At the r²SCAN+SOC level, hexagonal yttrium monocarbide (P6̄m2, hexagonal) shows a N(E) within ~0.2 eV of E_F of 0.852 states/eV per atom, an average Fermi velocity of 3.914 10⁵ m/s and a ΔE (vs. Cmcm phase) of 346.2 meV atom⁻¹.
According to HISS, La3Cu2Sn4 (C2/m) (+2% biaxial strain in the (100) plane, other dimensions held) has a N(E) within ~0.2 eV of E_F of 0.310 states/eV per atom, a strain energy of 12.06 meV atom⁻¹ and an average in-plane normal stress (+ tensile, − compressive) of 3.436 GPa.
According to MS0, CoPt2Ni5 (I4/mmm) has a N(E) within ~0.2 eV of E_F of 0.842 states/eV per atom, a spin polarization ratio near the Fermi energy of -51.53 % and a largest atomic spin magnetic moment of 2.056 Bohr magnetons.
At the r²SCAN+D3(BJ) level, HfTiSe2Te2 (P-3m1) (remark: doubtful) shows a N(E) within ~0.2 eV of E_F of 0.403 states/eV per atom.